Calculated properties

- Pb2SeTe [#227]: DFT (LDA) (remark: doubtful: it includes the strain energy of another functional's geometry) energy relative to the P4/mmm order -31.99 meV/atom
- MgZr6Al [#38]: MS-PBEl (remark: doubtful: it includes the strain energy of another functional's geometry) energy relative to the P4/mmm order -1.272 meV/atom
- Nb4WMo3 [#139], I4/mmm site ordering, fraction of unlike pairs = 42%: OFR2 (remark: doubtful: it includes the strain energy of another functional's geometry) energy relative to the P4/mmm order 0.819 meV/atom
- Sc2AsSb [#74]: DFT-HSE06 (remark: doubtful: it includes the strain energy of another functional's geometry) energy relative to the P4/mmm order -23.94 meV/atom